Computed values

Formula & Space group & Theory & Result & expt. \\
\hline
Th2SeS5 & Pm & r2SCAN+D3(BJ) & density 5.540 g/cm³; mean distance to the nearest neighbour 2.506 Å; lattice constant a 5.455 Å; lattice constant b 4.170 Å; lattice constant c 9.359 Å; β of the conventional cell 98.03 ° & - \\
Lu$_{2}$GeSiO$_{7}$ & Cm, #8 & DFT-r2SCAN & density 6.466 g/cm³; mean distance to the nearest neighbour 1.772 Å; lattice constant a 6.828 Å; lattice constant b 8.931 Å; lattice constant c 4.847 Å; β of the conventional cell 102.1 ° & - \\
Ta$_{2}$NbW$_{3}$C$_{5}$ & P1, #1 & DFT-PBEsol & density 14.11 g/cm³; mean distance to the nearest neighbour 2.123 Å; lattice constant a 5.333 Å; lattice constant b 5.372 Å; lattice constant c 5.379 Å; mean distance from Nb to its 5 nearest neighbours 2.204 Å & - \\
LiCuIn$_{2}$F$_{8}$ & C2/m, #12 & DFT-PBEsol & density 4.813 g/cm³; mean distance to the nearest neighbour 2.060 Å; lattice constant a 9.243 Å; lattice constant b 7.006 Å; lattice constant c 6.634 Å; β of the conventional cell 133.4 ° & - \\
Ca$_{2}$Ir$_{2}$SO$_{5}$ & Cm, #8 & DFT-PBE & density 7.473 g/cm³; mean distance to the nearest neighbour 2.142 Å; lattice constant a 10.21 Å; lattice constant b 3.324 Å; lattice constant c 7.552 Å; β of the conventional cell 91.59 ° & - \\
Ga$_{4}$P$_{2}$NAs & Ima2, #46 & DFT-PBEsol & density 4.907 g/cm³; mean distance to the nearest neighbour 2.165 Å; lattice constant a 7.427 Å; lattice constant b 7.436 Å; lattice constant c 10.53 Å; mean distance from P to its 4 nearest neighbours 2.345 Å & - \\
chalcopyrite AgGaSe2 & I-42d & DFT-PBEsol & density 5.733 g/cm³; mean distance to the nearest neighbour 2.470 Å; lattice constant a 5.917 Å; lattice constant c 11.10 Å; mean distance from Se to its 4 nearest neighbours 2.513 Å & density 5.84 g/cm³ (chalcopyrite, X-ray), a = 5.96 Å \\
Li$_{4}$Zn$_{4}$AsP$_{3}$ & P$\bar{4}$3m, #215 & DFT-PBEsol & density 4.044 g/cm³; mean distance to the nearest neighbour 2.471 Å; lattice constant a 5.725 Å; mean distance from P to its 8 nearest neighbours 2.469 Å; mean distance from As to its 8 nearest neighbours 2.510 Å & - \\